DFT results

- hafnium oxide (#14), baddeleyite phase, a < b < c, β = 100°, uniaxial compression along [010], all other stress components relaxed: DFT-r2SCAN Hf-O bond length (most elongated or least shortened bond) under a compressive strain of 9% 2.323 Å
- titanium carbide (#225), oxygen atoms randomly occupying carbon lattice sites, 12% of C sites, equivalent to 5.8 per 100 total lattice sites, no thermal vibrations, isotropic average: LDA + Kubo-Greenwood on PBEsol geometries (remark: not checked against measurements; the extrapolation to zero broadening is over 20% unsure; may be somewhat high, as the method gives the perfect crystal a resistivity too) ρ_res 53.7 μΩ-cm, ratio of residual resistivity ρ_0 to defect content 9.3 μΩ cm per % of sites
- silicon, substitutional Ni (NiSi), neutral, defect concentration 1 × 10²⁰ cm⁻³: r2SCAN + T-matrix and Boltzmann transport (remark: this method missed its lab check; the change in the bonds probably reaches beyond the atoms calculated; rough, as its electronic state depends on the k-points; rough, as an atom is too loosely held to be harmonic) lattice thermal conductivity (T = 300 K, boundary mean free path Λ_b = 20 nm) 11.6 W/(m K), lattice thermal conductivity (T = 300 K, boundary mean free path Λ_b = 100 nm) 19.7 W/(m K), lattice thermal conductivity (T = 300 K, boundary mean free path Λ_b = 1000 nm) 25.7 W/(m K)
- amorphous TiO2 with 4.1 OH per 100 Å² of surface, bis(ethylcyclopentadienyl)ruthenium adsorbed on a full inhibitor layer of ethanol (bound by EtOH + OH* → C2H5O* + H2O; 4.1 per nm²), less one molecule per cell,, slab cell with a surface area of 1.46 nm²: transition-state theory on HSE06-D3(BJ)//r2SCAN+rVV10 (remark: not checked against measurements; one patch of a glass that a learned potential made; with estimated vibrations) Arrhenius activation energy of molecular desorption at 250 °C 0.83 eV, lg(k_des/s⁻¹), molecular desorption, T = 150 °C 8.4, lg(k_des/s⁻¹), molecular desorption, T = 250 °C 10.3, lg(k_des/s⁻¹), molecular desorption, T = 350 °C 11.5
- NH2/H-terminated AlN(10-10) (one NH2 on each surface Al, one H on each surface N), band of the Hf-Cl stretch of Cl bonded to Hf (one mode per cell) at the reacting site after the step N-H* + HfCl4 → N-HfCl3* + HCl, A_cell = 0.9 nm²: DFT-PBEsol (remark: not checked against measurements; the product may have lower forms; less sure, as it couples to atoms that were held; rough, from few k-points) IR band intensity per simulation cell (sum over both field directions parallel to the surface) 15 km/mol
- gaseous RhFCl2⁺, quartet, cation of: dichlorofluororhodium: ωB97X-D3(BJ) (remark: a ground state's spin is unsure) distance between Rh and F 1.801 Å, shortest center-to-ligand Rh-Cl distance 2.097 Å, largest Rh–Cl separation between centre and ligand 2.112 Å, θ(Cl–Rh–Cl) 101 deg, smallest Cl–Rh–F valence angle 104 deg, maximum Cl-Rh-F angle 155 deg
- wurtzite Al0.67Sc0.33N doped with 33.3% Ga on the cation sites, stress-free, Sc16Al16Ga16N48 SQS supercell, one configuration: DFT-PBEsol (remark: the same calculation in r2SCAN+rVV10 missed its lab check) k_t^2 15.1 %
- amorphous In-Ga-Zn oxide (In:Ga:Zn = 2:3:1), H atom (neighbours Ga at 1.53 Å (which has 3 O), Ga at 2.10 Å (5 O); nearest O at 2.30 and 2.45 Å) at an O vacancy holding one H (charge -1; as H on metal; the missing O was bonded to 1 In, 2 Ga and 1 Zn; nearest metals Zn at 1.5 Å, Ga at 1.8 Å, Ga at 2.1 Å, Zn at 2.6 Å and In at 3.6 Å): DFT-r2SCAN (remark: such values missed their lab check, which had only other elements; a learned potential made the glass; metals trap two of the electrons, and in HSE06 such forms are almost never as stable as charge +1) ²H quadrupole coupling C_Q (eQV_zz/h) 0.089 MHz, asymmetry parameter of the nuclear quadrupole interaction 0.23